Computed values

1. Hf2Mo2C3 [I4/mmm]: DFT (r2SCAN) DOS within ~0.2 eV of EF 0.450 states/eV per atom
2. Y2Ir2In [Immm], +1.5% biaxial strain in the (100) plane: MS-PBEl DOS within ~0.2 eV of EF 0.699 states/eV per atom, total energy per atom referenced to zero strain 4.529 meV/atom, ⟨σ∥⟩ (tension positive) 2.175 GPa
3. MgTiAgIn [P4mm]: DFT (r2SCAN) DOS within ~0.2 eV of EF 0.633 states/eV per atom, ⟨vF⟩ 3.934 10⁵ m/s, ħω_p (directional average) 4.083 eV, Drude plasma frequency for light polarized in the basal plane 3.974 eV, free-carrier plasma energy in the c direction 4.294 eV, direction-averaged ρλ 13.59 10⁻¹⁶ Ω m²
4. LiRhPdZn [F-43m]: r2SCAN+rVV10 DOS within ~0.2 eV of EF 0.485 states/eV per atom, ⟨vF⟩ 5.849 10⁵ m/s
5. BaSrCa2Li [P4/mmm]: HSE12 DOS within ~0.2 eV of EF 1.052 states/eV per atom
6. NbOsAs [F-43m], with the lattice vectors of NbOsSb: revTPSS DOS within ~0.2 eV of EF 0.046 states/eV per atom
7. NbW5Ta2 [I4/mmm]: r2SCAN+SOC DOS within ~0.2 eV of EF 0.460 states/eV per atom
8. Y2IrSi [Amm2]: rev-vdW-DF2 DOS within ~0.2 eV of EF 0.665 states/eV per atom, ⟨vF⟩ 3.218 10⁵ m/s
9. L10 VPt, +4.5% (100) biaxial strain: DFT-PBEsol DOS within ~0.2 eV of EF 0.818 states/eV per atom, ⟨vF⟩ 4.129 10⁵ m/s, total energy per atom referenced to zero strain 96.94 meV/atom, ⟨σ∥⟩ (tension positive) 23.01 GPa
10. SrAl4 [I4/mmm], with the lattice vectors of SrMg4: hybrid DFT (HSE06) DOS within ~0.2 eV of EF 0.458 states/eV per atom
11. TiNbGaAl [Pmmm]: hybrid DFT (HSE06) (remark: doubtful: the k-mesh, or the interpolation on it, may be too coarse) DOS within ~0.2 eV of EF 0.396 states/eV per atom
12. CsCl-type CoFe, -3% (111) biaxial strain: LAK DOS within ~0.2 eV of EF 0.318 states/eV per atom, ⟨vF⟩ 6.769 10⁵ m/s, electron spin polarization in an energy window around EF -25.42 %, largest local spin magnetic moment μ_spin 3.044 μB; vs lab value: unstrained CoFe (Pm-3m): ordered moment 2.9 μB (for Fe)
13. IrRh3 [Pmmm]: DFT (LDA) DOS within ~0.2 eV of EF 1.158 states/eV per atom, ⟨vF⟩ 4.548 10⁵ m/s
14. RuCoAl [Cmcm], -0.8% (001) biaxial strain: r2SCAN+rVV10 DOS within ~0.2 eV of EF 0.651 states/eV per atom, electron spin polarization in an energy window around EF -44.18 %, largest local spin magnetic moment μ_spin 2.071 μB, total energy per atom referenced to zero strain 2.130 meV/atom, ⟨σ∥⟩ (tension positive) -3.184 GPa
15. Sr4MgAg [P4/mmm]: DFT (LDA) DOS within ~0.2 eV of EF 0.898 states/eV per atom
16. Ti3TaAl4 [C2/m]: DFT-PBEsol DOS within ~0.2 eV of EF 0.737 states/eV per atom, Voigt–Reuss–Hill shear modulus 77.15 GPa, Hill Young's modulus EH 193.8 GPa, Poisson's ratio (Hill) 0.256, polycrystalline longitudinal elastic wave velocity vl 6.448 km s⁻¹, speed of sound (shear waves, polycrystal) 3.694 km s⁻¹
17. CuGaW2O6 [R3], +1.6% biaxial strain in (0001), no Poisson relaxation: DFT (r2SCAN) DOS within ~0.2 eV of EF 0.540 states/eV per atom, total energy per atom referenced to zero strain 7.215 meV/atom, ⟨σ∥⟩ (tension positive) 6.533 GPa
18. δ-Pd2Al3 [P-3m1], under an applied pressure of 3 GPa: DFT (LDA) DOS within ~0.2 eV of EF 0.223 states/eV per atom
19. 1T-TaSe2, uniaxially strained by -2% along [1-100]: HSE06+D3(BJ) DOS within ~0.2 eV of EF 0.365 states/eV per atom, ⟨vF⟩ 7.308 10⁵ m/s, total energy per atom referenced to zero strain 4.295 meV/atom, σ_uniaxial (tensile > 0) -3.334 GPa
20. CaIrSn [P4/nmm], +3% biaxial strain in (001), no Poisson relaxation: r2SCAN+SOC DOS within ~0.2 eV of EF 0.563 states/eV per atom, total energy per atom referenced to zero strain 22.90 meV/atom, ⟨σ∥⟩ (tension positive) 4.936 GPa
21. Mn3Te4 [R-3m]: r2SCAN+rVV10 (remark: doubtful) DOS within ~0.2 eV of EF 0.287 states/eV per atom, electron spin polarization in an energy window around EF 98.97 %
22. Zn2SbTe [Amm2]: DFT-PBEsol DOS within ~0.2 eV of EF 0.328 states/eV per atom, ⟨vF⟩ 8.145 10⁵ m/s, Voigt–Reuss–Hill shear modulus 29.33 GPa, Hill Young's modulus EH 73.33 GPa, ħω_p (directional average) 5.441 eV, direction-averaged ρλ 15.39 10⁻¹⁶ Ω m²
23. AuAgCu2 [P4/mmm]: DFT (r2SCAN) DOS within ~0.2 eV of EF 0.254 states/eV per atom, ⟨vF⟩ 9.332 10⁵ m/s, ħω_p (directional average) 8.151 eV, Drude plasma frequency for light polarized in the basal plane 8.152 eV, free-carrier plasma energy in the c direction 8.149 eV, direction-averaged ρλ 8.884 10⁻¹⁶ Ω m²
24. La2NiSi3 [Pmm2]: DFT (r2SCAN) DOS within ~0.2 eV of EF 0.429 states/eV per atom, ħω_p (directional average) 2.265 eV, direction-averaged ρλ 36.35 10⁻¹⁶ Ω m²
25. NbTa3 [Immm], under an applied pressure of 8 GPa: MS-B86bl DOS within ~0.2 eV of EF 1.269 states/eV per atom, ⟨vF⟩ 4.886 10⁵ m/s
26. HfZrCTe [P-6m2]: WC DOS within ~0.2 eV of EF 0.232 states/eV per atom
27. RuCo3 [R-3m]: optB86b-vdW DOS within ~0.2 eV of EF 1.478 states/eV per atom, ⟨vF⟩ 2.813 10⁵ m/s, electron spin polarization in an energy window around EF -36.19 %, largest local spin magnetic moment μ_spin 1.670 μB
28. La2AlSi [Amm2]: hybrid DFT (HSE06) DOS within ~0.2 eV of EF 0.717 states/eV per atom, ⟨vF⟩ 3.304 10⁵ m/s, Voigt–Reuss–Hill shear modulus 34.39 GPa, Hill Young's modulus EH 86.15 GPa, Poisson's ratio (Hill) 0.253, polycrystalline longitudinal elastic wave velocity vl 4.549 km s⁻¹
29. Mg5PdAl [P4/mmm]: HISS DOS within ~0.2 eV of EF 0.283 states/eV per atom, Voigt–Reuss–Hill shear modulus 33.24 GPa, Hill Young's modulus EH 82.44 GPa, c11 100.0 GPa, c12 18.51 GPa, c13 40.11 GPa
30. Sc3Ni2Zn [P4/mmm]: hybrid DFT (HSE06) DOS within ~0.2 eV of EF 0.523 states/eV per atom
31. MnP-type PdSi [Pnma]: hybrid DFT (HSE06) DOS within ~0.2 eV of EF 0.202 states/eV per atom
32. rutile RuO2, +1.5% (110) biaxial strain: WC DOS within ~0.2 eV of EF 0.595 states/eV per atom